Calculated properties

PBE+U+D3(BJ) predicts that the (10-10) surface of Cu2InAlO4 (space group P-3m1) (10.8 Å film) has a calculated smallest direct gap of 1.045 eV.

PET-OMAD-S+D3(BJ) (machine-learned potential) gives a free-standing 2D crystal of LaYGeI2 (space group R3m, No. 160) (2 layers) a cleavage energy of 0.45 J/m².

r2SCAN+D3(BJ) predicts that TaW2ZrSe5S3 (space group Pm, No. 6) has a mean distance from S to its 3 nearest neighbours of 2.454 Å and a mean distance from Se to its 3 nearest neighbours of 2.593 Å.

DFT-LDA predicts that ScHgGaO4(11-20) (space group R3m, No. 160) (8.3 Å film) has a calculated smallest direct gap of 1.612 eV.

r²SCAN predicts that the (0001) surface of Mn3Ir (space group P63/mmc) (4.0 Å film) (remark: doubtful: it includes the strain energy of another functional's geometry) has a surface energy of 2.76 J/m².

Stillinger-Weber (force field) gives ordered CdS0.5Te0.5 (space group R3m, No. 160) a volume of 29.1 Å³ per atom.

PBE+D3(BJ) predicts that a free-standing 2D crystal of ZrTe2 (space group P-3m1, No. 164) (2 layers) has a cleavage energy of 0.60 J/m².

GGA-PBEsol gives Cl_B in AlB2-type HfB2 (space group P6/mmm, No. 191) (1 in 16) a lattice constant a of 3.187 Å, a lattice constant c of 3.477 Å, a mean distance from the doped site to its 3 nearest neighbours of 2.159 Å and a change in volume per atom of 4.778 %.

GGA-PBE predicts that PdZnAl(110) (space group F-43m, No. 216) (6.2 Å film) has a work function of 4.23 eV.

GGA-PBE gives Mg substituting for Li (next to 4 As, 4 Fe and 1 P) in Li2Fe2PAs (space group P4mm) (6.25% Mg) a density of states within about 0.4 eV of the Fermi level of 0.529 states/eV per atom.

PET-OMAD-S (machine-learned potential) predicts that Ti_Sc in Sc2AlN3 (space group Immm, No. 71) (1 in 10) has a substitution energy of 0.29 eV.

GGA-PBEsol predicts that V_La^× in rhombohedral LaAlO3 (space group R-3c, No. 167) (40-atom cell) (remark: doubtful: the moment doesn't fit the electron count, so bands are partly filled on this k-mesh) has a net spin moment of the cell of 1.666 μB and a largest spin moment on one atom of 0.101 μB.

r²SCAN gives the (10-10) surface of SiSn (space group P63mc) (3.7 Å film, hydrogen-capped) a distance between the film's outermost nuclei other than H of 1.162 Å and a shortest distance between two atoms other than H of 2.576 Å.

optB88-vdW gives a free-standing 2D crystal of BAs (space group P63/mmc, No. 194) (1 layer) (remark: doubtful: it includes the strain energy of another functional's geometry) a formation energy of 0.49 eV per atom.

DFT-LDA gives a sheet of CrSiTe3 (space group R-3) (1 layer) (remark: doubtful: the k-points may have missed a band edge, or a crossing of bands) an electron affinity of 4.70 eV.

PET-OMat-S (machine-learned potential) gives Sr_Y (site 3 of 3) in Y3Sc4N7 (space group R3m, No. 160) (1 in 9) a substitution energy of 3.57 eV.

GGA-PBEsol gives W_Ta (site 2 of 2) in ZrTa2C3 (space group C2/m, No. 12) (12.5% W) a lattice constant a of 16.54 Å, a lattice constant b of 3.182 Å, a lattice constant c of 5.506 Å, a mean distance from the doped site to its 6 nearest neighbours of 2.234 Å and a change in volume per atom of -0.675 %.

PBE+rVV10L gives B20 CoGe (remark: doubtful: it includes the strain energy of another functional's geometry) a formation energy of -0.23 eV per atom.

PET-OMAD-S (machine-learned potential) gives K2AlInTe4 (space group I-42m, No. 121) a formation energy of -0.72 eV per atom.

DFT-LDA gives ordered Ga0.4Al0.6As(100) (space group Imm2, No. 44) (6.1 Å film) (remark: doubtful: it includes the strain energy of another functional's geometry) a surface energy of 0.90 J/m².

DFT-LDA gives Mn_Ag in chalcopyrite AgGaSe2 (1 in 8) (remark: doubtful: the moment doesn't fit the electron count, so bands are partly filled on this k-mesh) a net spin moment of the cell of 4.671 μB and a largest spin moment on one atom of 4.329 μB.

SevenNet-0 (machine-learned potential) predicts that HfZrO4 (space group Pc) has a formation energy of -3.46 eV per atom.

r²SCAN gives Ag (space group Fm-3m) a density of states within about 0.4 eV of the Fermi level of 0.278 states/eV per atom.

HSE06@PBE gives K3GaP2(110) (space group C2/c, No. 15) (7.3 Å film) a calculated band gap of 1.81 eV.